Simulation summary

Al1 Cu1 (space group Pmma, orthorhombic), in the unit cell of AgAl by PET-OMAD-S (machine-learned potential) => maximum zone-centre phonon frequency ω_max of the modelled cell 193.6 cm-1
rock-salt magnesium selenide (space group Fm-3m, cubic) by HSE06 => maximum zone-centre phonon frequency ω_max of the modelled cell 328.1 cm-1